crystal; space group; theory; E_f [eV per atom]
Bi3S3Te2; I4/mmm; rev-vdW-DF2; -0.13